First-principles data

crystal	symmetry	functional	bulk modulus B0 [GPa]
SnPb3SeS3	Pm-3m	PET-MAD-S 1.6 (machine-learned potential)	54
Sn3Ag4In5	Cm	PET-MAD-S 1.6 (machine-learned potential)	57
NbSnS4	P2/m	PBE+D3(BJ)	39
In4Te2SeS	Cm	PET-MAD-S 1.6+D3(BJ) (machine-learned potential)	28